amorphous phase of In-Ga-Zn-O with 3:1:2 cation stoichiometry, O atom (bonded to 3 In and 1 Zn; to 2 In and 2 Zn without the defect; 2.77 Å from the defect) at interstitial H (charge -1; as H on metal; nearest metals Zn at 1.6 Å, Zn at 1.8 Å, Zn at 3.0 Å, Zn at 3.6 Å and Ga at 3.7 Å) by HSE06 on r²SCAN geometries (remark: such values missed their lab check; a learned potential made the glass; usually not the lowest form at this charge; includes a lasting rearrangement of the glass; the sign means little, as η is near 1) => quadrupole coupling C_Q of ¹⁷O 1.76 MHz
a-In-Zn-O (cation ratio In:Zn = 1:3), O atom (bonded to 2 In and 1 Zn; to 2 In and 2 Zn without the defect; 2.19 Å from the defect) at an O vacancy (charge +2; the missing O was bonded to 2 In and 2 Zn; nearest metals In at 2.4 Å, In at 2.5 Å, Zn at 2.5 Å, Zn at 2.9 Å and Zn at 2.9 Å) by r²SCAN (remark: such values missed their lab check; a learned potential made the glass) => quadrupole coupling C_Q of ¹⁷O 4.85 MHz, field-gradient asymmetry η 0.19
amorphous In-Ga oxide (In:Ga = 2:1), O atom (bonded to 2 In and 1 Ga; 3.27 Å from the defect) at interstitial H (charge +1; as a hydroxyl; nearest metals In at 2.5 Å, In at 2.5 Å, In at 2.8 Å, In at 3.0 Å and In at 3.1 Å) by r²SCAN (remark: such values missed their lab check; a learned potential made the glass) => quadrupole coupling C_Q of ¹⁷O 3.02 MHz, field-gradient asymmetry η 0.32
amorphous form of Ga₂O₃, O atom (bonded to 3 Ga; to 4 Ga without the defect; 2.49 Å from the defect) at an O vacancy holding one H (charge -1; as H on metal; the missing O was bonded to 3 Ga; nearest metals Ga at 1.9 Å, Ga at 1.9 Å, Ga at 2.0 Å, Ga at 2.6 Å and Ga at 3.2 Å) by HSE06 on r²SCAN geometries (remark: such values missed their lab check; a learned potential made the glass; metals trap two of the electrons) => quadrupole coupling C_Q of ¹⁷O 3.82 MHz
amorphous phase of In-Ga-Zn-O with 5:1:6 cation stoichiometry, O atom (bonded to 1 In and 2 Zn; to 2 In and 2 Zn without the defect; 3.30 Å from the defect) at an O vacancy (charge 0; the missing O was bonded to 2 In and 2 Zn; nearest metals In at 1.7 Å, Zn at 1.7 Å, In at 2.4 Å, Zn at 2.7 Å and Zn at 3.1 Å) by r²SCAN (remark: such values missed their lab check; a learned potential made the glass) => quadrupole coupling C_Q of ¹⁷O 1.00 MHz, field-gradient asymmetry η 0.39
amorphous phase of In-Ga-Zn-O with 2:1:3 cation stoichiometry, O atom (bonded to 2 In, 1 Ga and 1 Zn; 2.83 Å from the defect) at an O vacancy holding one H (charge +1; as H on metal; the missing O was bonded to 2 In and 1 Ga; nearest metals In at 2.1 Å, In at 2.3 Å, Ga at 2.7 Å, Zn at 3.0 Å and Ga at 3.2 Å) by HSE06 on r²SCAN geometries (remark: such values missed their lab check; a learned potential made the glass; includes a lasting rearrangement of the glass) => quadrupole coupling C_Q of ¹⁷O -3.49 MHz
amorphous In-Ga oxide (In:Ga = 1:2), O atom (bonded to 1 In and 2 Ga; 2.94 Å from the defect) at interstitial H (charge -1; as H on metal; nearest metals In at 1.8 Å, In at 1.9 Å, Ga at 2.6 Å, Ga at 3.0 Å and Ga at 3.1 Å) by HSE06 on r²SCAN geometries (remark: such values missed their lab check; a learned potential made the glass; usually not the lowest form at this charge; includes a lasting rearrangement of the glass) => quadrupole coupling C_Q of ¹⁷O 5.71 MHz
amorphous phase of In-Ga-Zn-O with 2:3:1 cation stoichiometry, O atom (bonded to 1 In and 2 Ga at 1.84 to 2.20 Å), defect-free, quenched sample 8 by LAK on r²SCAN geometries (remark: such values missed their lab check; a learned potential made the glass) => quadrupole coupling C_Q of ¹⁷O 5.67 MHz
a-Ga-Zn-O (cation ratio Ga:Zn = 5:1), O atom (neighbours Ga at 1.84 Å (which has 4 O), Ga at 1.92 Å (4 O), Ga at 1.93 Å (4 O); 2.0 Å from the defect) at an O vacancy holding one H (charge +1; as H on metal; the missing O was bonded to 3 Ga; nearest metals Ga at 1.9 Å, Ga at 2.0 Å, Ga at 2.3 Å, Ga at 3.4 Å and Ga at 3.4 Å) by r²SCAN (remark: such values missed their lab check; a learned potential made the glass) => quadrupole coupling C_Q of ¹⁷O 6.53 MHz, field-gradient asymmetry η 0.41
a-Ga-Zn-O (cation ratio Ga:Zn = 1:1), O atom (bonded to 2 Ga and 2 Zn; 3.97 Å from the defect) at interstitial H (charge +1; as a hydroxyl; nearest metals Ga at 2.4 Å, Zn at 2.5 Å, Ga at 2.6 Å, Zn at 3.1 Å and Zn at 3.1 Å) by HSE06 on r²SCAN geometries (remark: such values missed their lab check; a learned potential made the glass; includes a lasting rearrangement of the glass) => quadrupole coupling C_Q of ¹⁷O 2.46 MHz
amorphous phase of In-Ga-Zn-O with 1:2:1 cation stoichiometry, O atom (bonded to 2 Ga and 1 Zn; 3.43 Å from the defect) at an O vacancy (charge 0; the missing O was bonded to 1 In and 3 Ga; nearest metals Ga at 1.4 Å, In at 2.0 Å, Ga at 2.3 Å, Ga at 2.6 Å and Ga at 3.5 Å) by r²SCAN (remark: such values missed their lab check; a learned potential made the glass) => quadrupole coupling C_Q of ¹⁷O 4.69 MHz, field-gradient asymmetry η 0.84
amorphous In-Ga-Zn oxide (In:Ga:Zn = 1:1:4), O atom (bonded to 1 In and 3 Zn; 3.87 Å from the defect) at interstitial H (charge -1; as a hydroxyl; nearest metals Zn at 2.5 Å, In at 2.6 Å, Zn at 2.9 Å, In at 2.9 Å and Zn at 3.4 Å) by r²SCAN (remark: such values missed their lab check; a learned potential made the glass; metals trap two of the electrons, and in HSE06 such forms are almost never as stable as charge +1; includes a lasting rearrangement of the glass) => quadrupole coupling C_Q of ¹⁷O -3.15 MHz, field-gradient asymmetry η 0.66
a-Ga-Zn-O (cation ratio Ga:Zn = 1:2), O atom (bonded to 1 Ga and 2 Zn; 3.29 Å from the defect) at an O vacancy holding one H (charge -1; as H on metal; the missing O was bonded to 4 Zn; nearest metals Zn at 1.7 Å, Zn at 2.0 Å, Zn at 2.3 Å, Zn at 2.7 Å and Zn at 3.3 Å) by r²SCAN (remark: such values missed their lab check; a learned potential made the glass; it may ionize in a larger cell; metals trap two of the electrons, and in HSE06 such forms are almost never as stable as charge +1; includes a lasting rearrangement of the glass) => quadrupole coupling C_Q of ¹⁷O 5.03 MHz, field-gradient asymmetry η 0.77
a-In-Zn-O (cation ratio In:Zn = 1:1), O atom (bonded to 4 In; 2.40 Å from the defect) at an O vacancy (charge +2; the missing O was bonded to 4 In; nearest metals In at 2.2 Å, In at 2.3 Å, In at 2.4 Å, In at 2.8 Å and Zn at 3.2 Å) by HSE06 on r²SCAN geometries (remark: such values missed their lab check; a learned potential made the glass) => quadrupole coupling C_Q of ¹⁷O 1.07 MHz
amorphous In-Ga-Zn oxide (In:Ga:Zn = 1:4:1), O atom (bonded to 2 Ga and 2 Zn; 3.76 Å from the defect) at interstitial H (charge +1; as a hydroxyl; nearest metals Zn at 2.5 Å, Ga at 2.5 Å, Ga at 2.6 Å, Zn at 2.6 Å and Ga at 2.7 Å) by r²SCAN (remark: such values missed their lab check; a learned potential made the glass) => quadrupole coupling C_Q of ¹⁷O -2.03 MHz, field-gradient asymmetry η 0.43
amorphous phase of In-Ga-Zn-O with 4:1:1 cation stoichiometry, O atom (bonded to 3 In at 2.03 to 2.13 Å) (the lower in coupling of 2 such), defect-free, quenched sample 7 by r²SCAN with semicore states (remark: such values missed their lab check; a learned potential made the glass) => quadrupole coupling C_Q of ¹⁷O 5.29 MHz
a-In-Ga-O (cation ratio In:Ga = 1:1), O atom (bonded to 1 In and 2 Ga; to 2 In and 2 Ga without the defect; 2.91 Å from the defect) at interstitial H (charge -1; as a hydroxyl; nearest metals Ga at 2.3 Å, Ga at 2.6 Å, In at 2.6 Å, Ga at 2.6 Å and In at 2.7 Å) by HSE06 on r²SCAN geometries (remark: such values missed their lab check; a learned potential made the glass; metals trap two of the electrons, and in HSE06 such forms are almost never as stable as charge +1; includes a lasting rearrangement of the glass) => quadrupole coupling C_Q of ¹⁷O 5.44 MHz
amorphous phase of In-Ga-Zn-O with 1:3:6 cation stoichiometry, O atom (bonded to 1 Ga and 3 Zn at 1.86 to 2.07 Å), defect-free, quenched sample 6 by LAK on r²SCAN geometries (remark: such values missed their lab check; a learned potential made the glass) => quadrupole coupling C_Q of ¹⁷O -2.01 MHz
a-Ga-Zn-O (cation ratio Ga:Zn = 2:1), O atom (bonded to 2 Ga; 1.44 Å from the defect) at interstitial H (charge +1; as a hydroxyl; nearest metals Ga at 2.2 Å, Ga at 2.4 Å, Ga at 2.6 Å, Ga at 3.1 Å and Zn at 3.3 Å) by LAK on r²SCAN geometries (remark: such values missed their lab check; a learned potential made the glass) => quadrupole coupling C_Q of ¹⁷O 4.92 MHz
amorphous phase of In-Ga-Zn-O with 5:1:3 cation stoichiometry, O atom (bonded to 4 In; 3.07 Å from the defect) at an O vacancy (charge +2; the missing O was bonded to 3 In and 1 Zn; nearest metals Zn at 2.2 Å, In at 2.4 Å, In at 2.5 Å, In at 2.6 Å and In at 3.0 Å) by LAK on r²SCAN geometries (remark: such values missed their lab check; a learned potential made the glass) => quadrupole coupling C_Q of ¹⁷O 2.75 MHz
a-In-Zn-O (cation ratio In:Zn = 1:5), O atom (bonded to 4 Zn; 3.04 Å from the defect) at interstitial H (charge -1; as a hydroxyl; nearest metals Zn at 2.2 Å, Zn at 2.3 Å, Zn at 2.4 Å, Zn at 2.4 Å and Zn at 2.5 Å) by LAK on r²SCAN geometries (remark: such values missed their lab check; a learned potential made the glass; metals trap two of the electrons, and in HSE06 such forms are almost never as stable as charge +1; includes a lasting rearrangement of the glass) => quadrupole coupling C_Q of ¹⁷O 1.80 MHz
reduced-density amorphous InGaZnO₄ (ρ = 4.75 g cm⁻³), O atom (bonded to 2 In and 2 Zn; 3.89 Å from the defect) at an O vacancy (charge +2; the missing O was bonded to 2 Ga and 2 Zn; nearest metals Ga at 1.7 Å, Zn at 2.1 Å, Ga at 2.5 Å, Zn at 2.7 Å and Ga at 3.1 Å) by LAK on r²SCAN geometries (remark: such values missed their lab check; a learned potential made the glass; includes a lasting rearrangement of the glass) => quadrupole coupling C_Q of ¹⁷O -2.48 MHz
amorphous phase of In-Ga-Zn-O with 3:2:1 cation stoichiometry, O atom (bonded to 3 In and 1 Ga at 1.92 to 2.40 Å), defect-free, quenched sample 6 by LAK on r²SCAN geometries (remark: such values missed their lab check; a learned potential made the glass) => quadrupole coupling C_Q of ¹⁷O 3.14 MHz
a-In-Zn-O (cation ratio In:Zn = 2:1), O atom (bonded to 3 In and 1 Zn; 2.70 Å from the defect) at interstitial H (charge -1; as H on metal; nearest metals Zn at 1.7 Å, In at 1.9 Å, In at 2.7 Å, In at 3.1 Å and In at 3.2 Å) by LAK on r²SCAN geometries (remark: such values missed their lab check; a learned potential made the glass; usually not the lowest form at this charge) => quadrupole coupling C_Q of ¹⁷O 3.42 MHz